Computed values

When Ti replacing Lu (Ti<sub>Lu</sub>) (8-fold site) in Sn<sub>3</sub>Lu<sub>5</sub> (P6<sub>3</sub>/mcm) (10% Ti) is calculated with r2SCAN meta-GGA, the mean density of states in a window of roughly ±0.4 eV centred on E<sub>F</sub> is 0.491 states/eV per atom and the spin polarization P close to the Fermi level is 18.10 %.
We ran DFT (PBEsol) on a neutral Na vacancy (site 1 of 2) in Na2ScAgCl6 (R3) (30-atom cell, from the pure elements) and found that its E<sub>form</sub> is 4.16 eV.
When the (10-11) surface of Y4RuIr2 (R-3m) (8.1 Å film) is calculated with r²SCAN+D3(BJ), the γ<sub>surf</sub> is 1.67 J m⁻².
When Al<sub>2</sub>BP<sub>3</sub>(1 0 0) (Imm2) (7.2 Å film) is calculated with DFT-LDA, the ionization energy is 5.71 eV.
When the (11-20) surface of Sc2PAs (R-3m) (9.4 Å film) is calculated with HISS (remark: doubtful: it includes the strain energy of another functional's geometry), the γ<sub>surf</sub> is 1.68 J m⁻².
When Al replacing Zn (Al<sub>Zn</sub>) in ZnSr<sub>4</sub> (Pm-3m) (1 in 8) is calculated with r²SCAN+SOC, the energy of substitution is 0.39 eV.
We ran r2SCAN meta-GGA on Rh replacing Si (Rh<sub>Si</sub>) in β-molybdenum disilicide (1 in 18) and found that its energy of substitution is 0.99 eV.
When a free-standing 2D crystal of Ga<sub>4</sub>Te<sub>2</sub>SeS is calculated with PBEsol+D3(BJ), the ionization energy is 5.52 eV.
We ran HSE06 hybrid DFT on Cu at a substitutional site (Cu<sub>Cr</sub>) in alpha-chromium metal (1 in 32) and found that its energy of substitution is 1.66 eV.
When chalcopyrite CdSnP2 (I-42d) is calculated with B1WC, the calculated widest gap in the density of states around E<sub>F</sub> is 1.088 eV and the calculated HOMO-LUMO gap is 1.088 eV. In experiments on it, the band gap is 1.16 eV (chalcopyrite, 300 K, direct, undoped).
When the (100) surface of SrCo2Ga2 (P4/nmm) (10.4 Å film) is calculated with optB88-vdW, the mean density of states in a window of roughly ±0.2 eV centred on E<sub>F</sub> is 0.744 states/eV per atom, the spin polarization P close to the Fermi level is -30.00 % and the largest atomic spin magnetic moment is 1.023 μB.
We ran r2SCAN meta-GGA on In substituting for Ti (next to 10 Pd and 4 Ti) in Ti3Pd5 (P4/mmm) (1 in 12) and found that its unit-cell parameter a is 3.286 Å, its lattice parameter c is 11.47 Å, its mean dopant–neighbour distance over the 14 closest atoms is 2.959 Å and its volume change per atom is 0.867 %.
When a neutral B vacancy in Ti4BN2 (Cmcm) (42-atom cell, from the pure elements) is calculated with r²SCAN+D3(BJ) (remark: doubtful: it includes the strain energy of another functional's geometry), the E<sub>form</sub> is 2.19 eV.
When WZrMn<sub>2</sub>O<sub>8</sub>(0 1 0) (Cmmm) (10.5 Å film) is calculated with DFT (PBEsol) (remark: not the ground state), the largest atomic spin magnetic moment is 3.326 μB.
When neutral Se on the Te site (Se<sub>Te</sub>) (site 7 of 7) in Zn<sub>7</sub>HgSeTe<sub>7</sub> (Pm) (32-atom cell, from the pure elements) is calculated with r²SCAN+SOC (remark: doubtful: it includes the strain energy of another functional's geometry), the E<sub>form</sub> is -0.29 eV.
We ran r2SCAN meta-GGA on Co<sub>2</sub>Fe(1 1 0) (C2/m) (6.8 Å film) (remark: doubtful: this method may have relaxed the cell to another structure than the given one) and found that its magnetic moment per atom is 2.28 μ_B/atom.